Computed values

Co4HfZrSi4 in C2/m, (010) surface, 7.5 Å film | PBE | density of states within about 0.2 eV of the Fermi level: 1.014 states/eV per atom
orthorhombic HfSiTa in Amm2 | PBE | density of states within about 0.2 eV of the Fermi level: 0.709 states/eV per atom
tetragonal In$_{2}$Zn(101) surface in I4/mcm, 8.4 Å thick | PBEsol | density of states within about 0.2 eV of the Fermi level: 0.422 states/eV per atom
trigonal S$_{8}$SnTi$_{3}$ in P$\bar{3}$m1, 2D slab, layer count 2 | LDA (remark: doubtful) | density of states within about 0.2 eV of the Fermi level: 0.099 states/eV per atom
LaIr2Si2 in I4/mmm, (100) surface, 8.3 Å film | vdW-DF-cx | density of states within about 0.2 eV of the Fermi level: 0.433 states/eV per atom
tetragonal Ga$_{3}$PtY(100) surface in I$\bar{4}$m2, 8.1 Å thick | PBE | density of states within about 0.2 eV of the Fermi level: 0.464 states/eV per atom
delafossite PdCoO2 in R-3m | r2SCAN (remark: doubtful) | density of states within about 0.2 eV of the Fermi level: 0.115 states/eV per atom
L10 CuNi(110) surface, 7.0 Å thick | PBE (remark: doubtful) | density of states within about 0.2 eV of the Fermi level: 1.422 states/eV per atom
monoclinic Ag$_{2}$CuSn(010) surface in P2$_{1}$/m, 6.9 Å thick | PBE | density of states within about 0.2 eV of the Fermi level: 0.312 states/eV per atom
monoclinic FeMoSi$_{2}$ in P2$_{1}$ | r2SCAN | density of states within about 0.2 eV of the Fermi level: 0.550 states/eV per atom | spin polarisation near the Fermi level: -35.14 % | largest spin moment on one atom: 1.828 μB
rock-salt hafnium nitride | PBEsol | density of states within about 0.2 eV of the Fermi level: 0.302 states/eV per atom | mean Fermi velocity: 10.91 10⁵ m/s
TaW, (100)-oriented slab, approximately 8 Å thick, with Nb on the outermost Ta sites | LDA | density of states within about 0.2 eV of the Fermi level: 1.040 states/eV per atom